First-principles data

Calculations on the molybdenum interstitial in MgZn₃Se₄ (No. 215) (alloy with ordered site occupancies) with DD-RSH-CAM (remark: a lower state may be missing; this method missed its lab check) yield a highest stable charge of 3 e and a lowest stable charge of 0.00 e.